Simulation summary

Crystal & Symmetry & System & Functional & Result \\
\hline
Au2CuIn2Sn & P-4m2 & Pb_In (4-fold site), 1-in-8 replacement & r²SCAN & density of electronic states g(E) within roughly 0.4 eV on either side of the Fermi level 0.361 states/eV per atom \\
Co9Se8 & I4/mmm & neutral Co_i, supercell of 34 atoms & rev-vdW-DF2 & density of electronic states g(E) within roughly 0.4 eV on either side of the Fermi level 0.604 states/eV per atom; spin polarization near EF -7.77 %; M_tot per cell 0.942 Bohr magnetons; largest on-site spin moment 0.797 Bohr magnetons \\